| formula | space group | theory | remark | formation energy [eV/atom] |
|---|---|---|---|---|
| RaSnCl3F3 | P1, no. 1 | rev-vdW-DF2 | doubtful: it includes the strain energy of another functional's geometry | -2.42 |
| PbSnSSe | C2/m, no. 12 | SevenNet-0 (machine-learned potential) | - | -0.48 |